Computed values

| crystal | space group | system | functional | remark | magnetization M [Bohr magnetons per atom] | experiment |
|---|---|---|---|---|---|---|
| MnCo | R-3m | - | PBE | doubtful | 0.18 | - |
| V2Se5 | Pbam | at 3 GPa | PBEsol | - | 0.22 | - |
| Ni6Pt5Mn | P4/mmm | - | PBEsol | doubtful: two programs disagree under PBEsol | 0.71 | - |
| CsCl-type FeCo | - | - | PBE | - | 2.31 | saturation moment per atom = 2.5 μB (ordered CsCl type, 298 K, atomically ordered, approximate value) |
| HfFe6Ge6-type Sn6Mn6Lu | - | ε_biax = +1% in the (0001) plane | PBE | - | 0.98 | - |
| Mn2ZnAl | P4/mmm | +0.75% shear strain between [110] and [001] | PBEsol | - | 1.25 | - |
| Ni2CoSi2 | I4/mmm | at 3 GPa | PBE | - | 0.13 | - |
| FeKSe2 | C2/c | - | r2SCAN | - | 0.00 | - |
| FePbO2 | P4/mmm | - | LDA | - | 0.97 | - |
| Ag2Cr6Na3O12 | P-1 | - | r2SCAN | - | 0.74 | - |
| NiAg | P4/mmm | under uniaxial strain of +1.2% in the [001] direction | r2SCAN | - | 0.20 | - |
| SnNiBr6 | R3 | - | LDA (VWN) | - | 0.25 | - |
| Fe2AgNaO3 | P212121 | - | PBE+U | - | 0.00 | - |
| GdIr4C4 | P42/n | - | PBE+U | - | 0.78 | - |
| Ni2SiO4 | Fd-3m | ferromagnetically ordered | HSEsol | - | 0.57 | - |
| MnCd3O4 | P4/mmm | - | WC | - | 0.00 | - |
| FeSi | P213 | on the lattice of RuSi | PW91 | - | 0.51 | unstrained FeSi (phase not stated): saturation moment per atom = 0.1 μB (5 K, disordered alloy, per Fe atom, magnetisation measurements) |
| CoTi3B8 | P6/mmm | - | PBE | - | 0.00 | - |
| Ti3WO8 | C222 | ε_biax = -3% in the (010) plane | PW91 | - | 0.13 | - |
| AlNi6Pd | P4/mmm | - | revTPSS | - | 0.31 | - |
| MnBO3 | C2/c | - | PBE+U | - | 0.80 | - |
| FeMnTa2 | P4/mmm | - | PBE | - | 0.19 | - |
| VRb3O3 | P21/c | - | PBE+U | - | 0.00 | - |
| D022 Pd3V | - | ε_biax = -1.2% in the (001) plane | PBE | - | 0.11 | - |
| tetragonal CoLa2O4 | I4/mmm | - | PW91 | - | 0.29 | - |
| CuRhCo6Ta4 | Cm | at 3 GPa | r2SCAN | - | 0.70 | - |
| Cu2NiCo | Imm2 | under uniaxial strain of +3% in the [001] direction | WC | - | 0.48 | - |
| SrMnPbBi | I4/mmm | - | SCAN | not the ground state | 1.11 | - |
| MnFe2Co | Pmmm | -2.25% uniaxial strain along [100], other dimensions held | PBE | - | 2.00 | - |
| Fe2Mn3O6 | P1 | - | PBE+U | - | 0.00 | - |
| MnSe | Cmc21 | under uniaxial strain of -1% in the [010] direction | PBEsol | - | 0.00 | - |
| FeNa2O4 | Cmcm | ε_biax = -2.4% in the (001) plane | r2SCAN | - | 0.29 | - |